Simulation summary

1. cyclo[CH(SiI2)CHCHCHCH] adsorbed on Co/Si-terminated CoSi(100): RPBE//rev-vdW-DF2 (remark: the same calculation in rev-vdW-DF2 missed its lab check; a bond is so stretched that an adsorbate may be little more than its pieces) formation energy ΔE_f with respect to gaseous HI, SiH4, CH4 and H2 4.09 eV
2. the gas-phase reaction AsH2(OSiMe3) → AsH2 + OSiMe3: r2SCAN-D4//PBE0-D3(BJ) (remark: not checked against measurements) bond dissociation enthalpy at 298 K 311.8 kJ/mol
3. bare Ru(0001), 2,2,6,6-tetramethyl-3,5-heptanedione (enol) adsorbed, 1.57 nm² cell: r2SCAN+rVV10 nearest-neighbor distance from the molecule's C to surface Ru 2.15 Å, nearest-neighbor distance from the molecule's O to surface Ru 2.03 Å, maximum C-O bond elongation upon adsorption 11 %, q_Bader of the adsorbed molecule -0.77 e
4. pristine Mo(110), ordered monolayer of the alkyne C8H6 (R-C≡CH → RCC* + ½ H2, R = phenyl), 4.77 molecules per nm², 2 per cell: rev-vdW-DF2 (remark: this kind of calculation missed its lab check; such changes were mostly too negative) work function change upon coating -0.77 eV
5. CH3CH2CH on Si-terminated h-MoSi2(10-11): rev-vdW-DF2 shortest C–Si bond length between adsorbate and surface 1.91 Å, r(C–H) within the adsorbate 1.10 Å, C–C bond length in the adsorbate 1.53 Å
6. initially bare Al(111), after adsorbing 3.6 S per nm², removal of one surface atom as Al(g), 0.83 nm² cell: RPBE//r2SCAN+rVV10 (remark: not checked against measurements; an upper bound) minimum removal energy over the sites sampled, any ligands coming from the surface 3.82 eV
7. InGaZnO4 in a low-density amorphous state at 5.24 g/cm³, Zn atom (bonded to 4 O; to 5 O without the defect; 3.69 Å from the defect) at interstitial H (charge +1; as a hydroxyl; nearest metals In at 2.4 Å, In at 2.6 Å, Ga at 2.9 Å, Ga at 3.0 Å and Zn at 3.2 Å): LAK on r2SCAN geometries (remark: such values missed their lab check; a learned potential made the glass) ⁶⁷Zn quadrupolar coupling constant C_Q 15.7 MHz
8. one Ag atom on free-standing pristine monolayer 1H-MoS2, at 6% biaxial tension: HSE06+rVV10 on r2SCAN+rVV10 geometries (remark: the same calculation in r2SCAN+rVV10 missed its lab check) E_b at the lowest-energy site, relative to the free atom (positive = bound) 1.58 eV, E_TS − E_free atom for penetration through the sheet 0.74 eV
9. freestanding GaSe monolayer with one Se atom replaced by OH: HSE06 hybrid DFT charge state with the lowest formation energy at midgap E_F 1 e, most positive stable charge state 1 e, lower end of the range of stable charges -1 e
10. an O vacancy in amorphous In-Ga-Zn oxide (In:Ga:Zn = 2:1:2), 161-atom sample no. 1: HISS (remark: a learned potential made the glass; not checked against measurements) energy separation E_C − E_T for the +2/0 transition between the lowest-energy sites of the two charge states -0.21 eV
11. a-In-Zn-O (cation ratio In:Zn = 1:1), O atom (neighbours Zn at 1.85 Å (which has 3 O), In at 2.09 Å (5 O), Zn at 2.10 Å (4 O), Zn at 2.22 Å (4 O); 2.76 Å from the defect) at an O vacancy (charge 0; the missing O was bonded to 2 In and 3 Zn; nearest metals Zn at 1.7 Å, In at 2.0 Å, Zn at 2.2 Å, Zn at 2.6 Å and In at 2.6 Å): r2SCAN with half a core hole (remark: such values missed their lab check; a learned potential made the glass) ΔE_onset (O K-edge XAS, relative to the same atom without the defect) -0.03 eV, O K-edge absorption centroid shift relative to the same atom without the defect -0.21 eV
12. Zn(acac) adsorbed on Cu(111), acac: acetylacetonate: rev-vdW-DF2 q_ads (Bader) 0.04 e, ΔΦ upon adsorption (1 adsorbate per 0.9 nm²) -1.22 eV, harmonic ν_max of the adsorbate 3108 1/cm
13. IrLi (space group No. 187): PBEsol + Boltzmann transport (remark: the same calculation in r2SCAN missed its lab check) ρ_a(295 K), phonon-limited 5.81 uOhm cm, phonon-limited electrical resistivity along c at 295 K 1470 uOhm cm, average electrical resistivity over crystal directions at 295 K, phonon scattering only 8.70 uOhm cm
14. TaF5(ads) → TaF4(ads) + F(ads) on Al-terminated Al3Ta(110): harmonic transition-state theory on optB88-vdW//rev-vdW-DF2 (remark: the same calculation in rev-vdW-DF2 missed its lab check on barriers) log₁₀ of the forward rate constant k_f (s⁻¹) at 200 °C 11.7, log₁₀ of the forward rate constant k_f (s⁻¹) at 300 °C 11.9, log₁₀ of the forward rate constant k_f (s⁻¹) at 400 °C 12.1, log10 of the reverse rate constant in s⁻¹ at 300 °C, per site at unit coverages 10.0, reactive sticking coefficient at 300 °C (log10) 0.0
15. adsorbed HCl on clean GaSb(110), coverage 0.63 per nm², intact: HSE06-D3//r2SCAN+rVV10 (remark: the same calculation in r2SCAN+rVV10 missed its lab check) adsorbate binding energy E_b (more negative = stronger binding) -0.51 eV
16. alpha-Al2O3 (space group No. 167), Ir dopant on an Al site, in its lowest form at each charge: HSE06 hybrid DFT (remark: the supercell may bias an open shell's anisotropy; not checked against measurements) thermodynamic transition level ε(+2/+1) relative to the valence band maximum at a hydrostatic volumetric strain of -1.5% 1.066 eV, thermodynamic transition level ε(+2/+1) relative to the valence band maximum at a hydrostatic volumetric strain of +1.5% 1.130 eV, defect level E(+2/+1) − E_v, (001) biaxial strain of -2% 0.983 eV, defect level E(+2/+1) − E_v, (001) biaxial strain of +2% 0.997 eV, (+2/+1) charge transition level above the VBM at -1% strain under uniaxial stress along [100], most favorable defect orientation 1.098 eV, (+2/+1) charge transition level above the VBM at +1% strain under uniaxial stress along [100], most favorable defect orientation 1.089 eV
17. Ag substituting for Ni at the Σ3 (112)[1-10] symmetric tilt grain boundary in CsCl-type NiAl, 4.98 solute atoms per nm²: LAK + Landauer transport (remark: the same calculation in r2SCAN missed its lab check on pure metals' clean boundaries; the solute changed the boundary's structure; may not be converged) additional specific resistance due to the solute 0.049 fΩ m², RA product 0.355 fΩ m², average reflection probability R 27.1 %, area-normalised Landauer conductance, G/A 0.7628 ×10¹⁵ S/m²
18. amorphous SiO2 film surface with an areal OH density of 4.1/nm², reaction O-H* + HfCl4 → O-HfCl3* + HCl at a full inhibitor layer of CF3COOH (bound by CF3COOH + OH* → C2O2F3* + H2O; 3.4 per nm²), 1.45 nm² cell, gas at 10 Pa: transition-state theory on r2SCAN+rVV10 (remark: not checked against measurements; one patch of a glass that a learned potential made; the slab has a lower form; with estimated vibrations) log₁₀ of the net reaction rate per surface site (s⁻¹) at 150 °C, side reactions ignored -6.8, log₁₀ of the net reaction rate per surface site (s⁻¹) at 250 °C, side reactions ignored -5.7, log₁₀ of the net reaction rate per surface site (s⁻¹) at 350 °C, side reactions ignored -4.9
19. B at the Mo(110)/β-Si3N4(0001) coincidence interface, one solute atom per 1.05 nm², matched at 15:2 surface cells, rotated by 19.5°, Si3N4 strained by 3.6% and 1.5%: DFT (PBEsol) (remark: the same calculation in r2SCAN missed its lab check; an idealized interface, with no sites tried inside the Si3N4; the fracture surfaces are metastable) free-surface minus interface segregation energy per solute atom (Rice-Wang, negative = embrittling), with the solute on the Mo fracture surface -0.13 eV
20. In-Ga-Zn oxide (amorphous, 2:1:1 metal atomic ratio), O atom (bonded to 2 In and 1 Ga; 2.26 Å from the defect) at an O vacancy holding two H (charge +2; as one H on metal and a hydroxyl; the missing O was bonded to 4 In; nearest metals In at 2.0 Å, In at 2.3 Å, In at 2.4 Å, In at 2.7 Å and In at 3.6 Å): HSE06 on r2SCAN geometries (remark: such values missed their lab check; a learned potential made the glass) NQCC C_Q for ¹⁷O 5.07 MHz
21. h-BN (space group P63/mmc), interstitial Ag: r2SCAN+rVV10 (remark: the spin is unsure; a lower state may be missing) number of unpaired electrons in the +1 charge state 0.0, number of unpaired electrons in the 0 charge state 1, number of unpaired electrons in the -1 charge state 0.0, Ag local moment for q = 0 (PAW sphere) 0.30 μB
22. polar Pca2₁ phase of Hf0.5Zr0.5O2 with 3.12 cat.% Mg and compensating vacancies on 1.56% of O sites, clamped to the polar phase's (001) plane at -2% biaxial strain, in its own lowest orientation, one quasi-random Zr16Hf15MgO63 cell: DFT (PBEsol) (remark: not checked against measurements) film energy relative to the polar orthorhombic phase (Pca2_1) film -23.9 meV per formula unit
23. AlN in the amorphous state, reaction Al-N + NH3 → Al-NH2 + H-N of one molecule with one Al-N bond, at one 1.86 Å bond picked for a low product, with the attacked Al bonded to 4 N, and the leaving N to 4 Al at angles of 94°, 101° and 139° to the bond, in the product: r2SCAN+rVV10 (remark: a learned potential made the glass; other bonds change too; the attacked bond doesn't fully break) internuclear distance r between the attacked aluminum and the leaving nitrogen 1.94 Å, Al–N_mol distance at the attacked Al 1.95 Å, N–H distance (N from the molecule, H the transferred atom) 3.57 Å, N(leaving)–H(transferred) distance 1.03 Å
24. isolated Sn atom on substrate-free 1T-HfS2 single layer with a cross-layer S vacancy pair on nearest-neighbour top and bottom sites, where it lands: r2SCAN+rVV10 (remark: the spin state depends on the k-mesh) μ_Sn (Hirshfeld) 0.99 μB, net spin moment 4 μB
25. N on O's site in amorphous Ga-Zn oxide (Ga:Zn = 2:1), at an O site originally bonded to Ga at 1.94 Å, Zn at 1.97 Å, Zn at 1.98 Å, Ga at 2.13 Å, Fermi level at the conduction band minimum, against ½N2 and ½O2: r2SCAN meta-GGA (remark: a learned potential made the glass; not checked against measurements, and a related check on crystals missed; one site in one model) E_form, charge state +1 6.31 eV, E_form, charge state -1 3.07 eV
26. alpha-CaF2, O dopant on a F site, in its lowest form at each charge: r2SCAN meta-GGA (remark: not checked against measurements) relaxation volume ΔV_rel of the 0 charge state 2.2 Å³
27. gaseous CF3OH⁺, doublet, cation of: trifluoromethanol: ωB97X-D3(BJ) Hirshfeld N_α − N_β for the C atom 0.01, spin population (Hirshfeld) of the OH moiety 0.96
28. O_i in amorphous Ga2O3, at a site where it rests at charge 0 as a peroxide ion, with O bonded to Ga at 1.93 Å, Ga at 1.95 Å, and O bonded to Ga at 1.93 Å, Fermi level at the conduction band minimum, against ½O2: r2SCAN meta-GGA (remark: a learned potential made the glass; not checked against measurements, and a related check on crystals missed; one site in one model) E_form, charge state 0 0.88 eV, E_form, charge state -2 -1.19 eV
29. beta-Si3N4 (space group P63/m), Y on Si's site, net spin 1 μB at charge -2 and 0 μB at charge -3, in a metastable form at charge -2: DD-r2SCAN (remark: one charge is never the lowest (negative U); such barriers missed their lab check, and real ones can be far lower) classical e⁻ capture barrier (CCD curve crossing, q_initial = -2) 0.08 eV, activation barrier for capture of an electron at charge -2, Marcus model 0.05 eV, ΔE_b for h⁺ capture (Marcus), initial charge state -3 1.82 eV
30. pristine (001) facet of monoclinic-phase WO3, ordered monolayer of the amine C6H7N (R-NH2 → RNH2*, R = phenyl), 3.69 molecules per nm², 2 per cell: rev-vdW-DF2 (remark: not checked against measurements) reaction energy per molecule relative to the uncoated surface and gas-phase molecules (negative = favorable) -1.50 eV, energy change per unit area on reaction of the gas with the uncoated surface (negative if energy is released) -5.5 eV/nm²
31. Mg-doped tetragonal (P42/nmc) HfO2 with Mg on 3.12% of cation sites and compensating vacancies on 1.56% of O sites, clamped to the polar phase's (111) plane at -1% biaxial strain, in its own lowest orientation, one quasi-random Hf31MgO63 cell: HSE06 on r2SCAN+rVV10 geometries (remark: not checked against measurements; the tetragonal cell is distorted, and is tetragonal only on average) HOMO energy relative to the polar Pca2_1 film, anion-aligned -0.07 eV, anion-aligned conduction band edge, with the polar Pca21 film's conduction band edge as zero 0.58 eV
32. gas-phase dissociation AlMe2(OEt)⁻ → AlMe(OEt)⁻ + CH3: ωB97M-V//ωB97X-D3(BJ) (remark: not checked against measurements; the ion is at best metastable) energy of dissociation at 0 K 2.26 eV